Calculated properties

compound & space group & case & theory & result \\
\hline
Ge & - & substitutional Bi dopant (BiGe), charge state +1 & HSE06 & on-site IFC of Bi (isotropic) 11.3 eV/Å² \\
ZnO & - & Zn-site Bi (BiZn), charge state +1 & PBEsol & Bi self-force constant along the softest principal axis 16.1 eV/Å²; intermediate principal value of the onsite force-constant tensor Φ$_{ii}$ of the bismuth atom 17.2 eV/Å²; Bi self-force constant along the stiffest principal axis 17.2 eV/Å² \\
zinc-blende InP & F-43m & Bi on P's site, neutral & PBEsol & on-site IFC of Bi (isotropic) 9.4 eV/Å² \\
zincblende GeSi & - & Ge-site Bi (BiGe), ordered approximant, net defect charge +1 e & r2SCAN & on-site IFC of Bi (isotropic) 11.8 eV/Å² \\
MgO & - & Mg-site Bi (BiMg), charge state +1 & HSE06 & on-site IFC of Bi (isotropic) 22.6 eV/Å² \\